Compound, Case, Functional, Remark, Result
SiH4 + bare rutile TiO2(110) system, "coverage 0.87 per nm², intact", r2SCAN+rVV10, "at best metastable, as a reacted form is lower in r2SCAN+rVV10", slab deformation energy 0.03 eV; energy cost of distorting the adsorbate from its free geometry to its adsorbed geometry 0.01 eV; E_int between the deformed adsorbate and surface -0.52 eV; adsorption energy contribution from nonlocal vdW correlation -0.21 eV; ΔZPE_ads 0.06 eV; highest normal-mode wavenumber of the adsorbate in the harmonic approximation 2288 1/cm
"PhSH adsorbed on TiN(111), with a full layer of O in the places of the next N", "coverage 1.08 per nm², intact", r2SCAN+rVV10, an idealized termination, slab deformation energy 0.02 eV; energy cost of distorting the adsorbate from its free geometry to its adsorbed geometry 0.00 eV; E_int between the deformed adsorbate and surface -0.70 eV; adsorption energy contribution from nonlocal vdW correlation -0.49 eV
HfI4 adsorbed on α-cristobalite SiO2(101) with 4.9 single silanols per nm², "coverage 0.61 per nm², intact", r2SCAN+rVV10, -, slab deformation energy 0.32 eV; energy cost of distorting the adsorbate from its free geometry to its adsorbed geometry 0.47 eV; E_int between the deformed adsorbate and surface -1.84 eV; adsorption energy contribution from nonlocal vdW correlation -0.45 eV; ΔZPE_ads 0.01 eV; highest normal-mode wavenumber of the adsorbate in the harmonic approximation 205 1/cm
(CH3)3SiCl adsorbed on bare Ru(0001), "coverage 0.99 per nm², intact", r2SCAN+rVV10, "at best metastable, as a reacted form is lower in r2SCAN+rVV10", slab deformation energy 0.04 eV; energy cost of distorting the adsorbate from its free geometry to its adsorbed geometry 0.06 eV; E_int between the deformed adsorbate and surface -0.97 eV; adsorption energy contribution from nonlocal vdW correlation -0.49 eV
fluorinated α-Al2O3(0001) (15.3 bridging F/nm²) with adsorbed SiCl2, "coverage 0.73 per nm², intact", r2SCAN+rVV10, -, slab deformation energy 0.00 eV; energy cost of distorting the adsorbate from its free geometry to its adsorbed geometry 0.00 eV; E_int between the deformed adsorbate and surface -0.29 eV; adsorption energy contribution from nonlocal vdW correlation -0.21 eV; ΔZPE_ads 0.01 eV; highest normal-mode wavenumber of the adsorbate in the harmonic approximation 504 1/cm
atomic O on OH-terminated amorphous HfO2 (6.7 OH nm⁻²), coverage 0.84 per nm², r2SCAN+rVV10, "one small patch, and a learned potential made the glass; a bond of the surface opens", slab deformation energy 1.60 eV; E_int between the deformed adsorbate and surface -4.24 eV; adsorption energy contribution from nonlocal vdW correlation -0.11 eV; ΔZPE_ads 0.09 eV; highest normal-mode wavenumber of the adsorbate in the harmonic approximation 905 1/cm
"NH3 adsorbed on Si(111), with one H on each top Si atom", "coverage 0.87 per nm², intact", r2SCAN+rVV10, -, slab deformation energy 0.04 eV; energy cost of distorting the adsorbate from its free geometry to its adsorbed geometry 0.00 eV; E_int between the deformed adsorbate and surface -0.17 eV; adsorption energy contribution from nonlocal vdW correlation -0.10 eV; ΔZPE_ads 0.05 eV; highest normal-mode wavenumber of the adsorbate in the harmonic approximation 3580 1/cm
HfCp(NMe2)3 adsorbed on β-Si3N4(0001) with 6.0 NH2 and 6.0 NH per nm², "coverage 0.67 per nm², intact", r2SCAN+rVV10, -, slab deformation energy 0.02 eV; energy cost of distorting the adsorbate from its free geometry to its adsorbed geometry 0.03 eV; E_int between the deformed adsorbate and surface -0.84 eV; adsorption energy contribution from nonlocal vdW correlation -0.53 eV
"Al(NMe2)3 adsorbed on hydroxylated monoclinic ZrO2(-111), with 4.5 bridging OH per nm²", "coverage 0.75 per nm², intact", r2SCAN+rVV10, a bond of the surface opens, slab deformation energy 1.19 eV; energy cost of distorting the adsorbate from its free geometry to its adsorbed geometry 2.97 eV; E_int between the deformed adsorbate and surface -7.58 eV; adsorption energy contribution from nonlocal vdW correlation -0.81 eV